Calculations on monoclinic Pd6Cu3AgSb2 (palladium copper silver antimonide) in #8 with r²SCAN (remark: doubtful: it includes the strain energy of another functional's geometry) yield a mixing energy relative to Pd3Ag2Sb and Pd3Cu2Sb in the Cmmm structure of 12.36 meV per atom.

Calculations on monoclinic Pd6CuAg3Sb2 (palladium copper silver antimonide) in #8 with HISS (remark: doubtful: it includes the strain energy of another functional's geometry) yield a mixing energy relative to Pd3Ag2Sb and Pd3Cu2Sb in the Cmmm structure of 14.29 meV per atom.